r²SCAN+D3(BJ) run on TaWS3Se in P3m1 finished: DOS near EF (about ±0.4 eV) = 0.332 states/eV per atom, Hill shear modulus = 35.59 GPa, aggregate Young's modulus Y (VRH) = 88.64 GPa, C11 = 218.7 GPa, C12 = 61.96 GPa, C13 = 7.95 GPa
r²SCAN run on LaAsO3 in R3m finished: bulk modulus K = 49 GPa
PBEsol run on Ti2MnSe4 in C2/m, ↑↑↓ spin order finished: net magnetic moment μ = 0.17 μB/atom
HSE06 run on Nb2Sr2O7 in Cmc21, (001) biaxial strain, ε∥ = -4.5%, ε⊥ = 0 finished: calculated band-gap energy = 4.41 eV; vs lab value: unstrained Nb2Sr2O7 (layered perovskite, Cmc21): band gap 3.9 eV